Calculated properties

1. Hf1 Mg3 Mn1 N6 Ti1 [C2, #5]: PBEsol+SOC (remark: doubtful: it includes the strain energy of another functional's geometry) energy of mixing ΔE_mix (reference states: Mg₃HfTi₂N₆ and Mg₃HfMn₂N₆, both in space group C2/m) 7.148 meV atom⁻¹